DFT results

Compound & System & Theory & m(F) within the atomic spheres at t = 10.26 fs [μB] & m(F) within the atomic spheres at t = 23.44 fs [μB] & m(F) within the atomic spheres at t = 40.62 fs [μB] & m(F) within the atomic spheres at t = 60.23 fs [μB] & m(F) within the atomic spheres at t = 79.84 fs [μB] \\
\hline
fluorine-modified monolayer MoS₂ with 1.4 F per nm² & recoil ejection of F from the surface, T = 0 K, cell area A = 1.40 nm², E_recoil = 2.715 eV, outward and ⊥ surface, outermost F bound to 1 surface S, single trajectory & r2SCAN molecular dynamics & 0.00 & 0.00 & 0.49 & 0.63 & 0.66 \\